{"formula": "Hf₃Al₂B₄", "sg": "R32", "case": "+1.6% [11̄00] uniaxial strain", "xc": "r²SCAN", "V/N [Å³/atom]": 12.5}